## Y3ScS6 in Cm, monoclinic
PET-OMAD-S+D3(BJ) (machine-learned potential) results
average volume per atom: 22.1 A^3/atom

## Li2NbBiO6 in R-3, rhombohedral
SevenNet-0 (machine-learned potential) results
average volume per atom: 11.8 A^3/atom

## ScCoH6 in R-3m, rhombohedral
SevenNet-l3i5 (machine-learned potential) results
average volume per atom: 6.7 A^3/atom

## CaMg2NP in P4/mmm
r2SCAN results
average volume per atom: 16.5 A^3/atom

## Hf2GaC in R3m, rhombohedral
PBEsol results
average volume per atom: 15.9 A^3/atom

## BeCd3S2Te2 in Fmm2
r2SCAN results
average volume per atom: 26.6 A^3/atom

## CrP2 in P-6m2
r2SCAN results
average volume per atom: 14.4 A^3/atom

## HfPtS2Se2 in C2/m, monoclinic
rVV10 results
average volume per atom: 23.3 A^3/atom